HSE run on SnSi9 in P21 finished: theoretical bandgap energy = 0.97 eV
r²SCAN run on Rb2CaCdF6 in Pmc21 finished: incompressibility = 56 GPa
r²SCAN+U run on K2NiO2 in I4/mmm finished: heat of formation = -1.29 eV atom⁻¹
r²SCAN run on W16Mo15Os in Immm finished: incompressibility = 300 GPa
HSE run on Sc7IrMo8O32 in C2/m finished: ρ_calc = 5.46 g/cm^3, decomposition energy (negative if stable) = 141 meV/atom
r²SCAN run on KNbTeO6 in P41 finished: incompressibility = 104 GPa
r²SCAN run on Ba8ZrTi7O24 in I4mm finished: heat of formation = -3.43 eV atom⁻¹
r²SCAN run on Nb16Co15Ge16 in Pmm2 finished: cell volume per atom = 15.4 Å³/atom